Computed values

At the r2SCAN level, AuAg3 [P-6m2, No. 187] shows a room-temperature resistivity of 3 μΩ cm.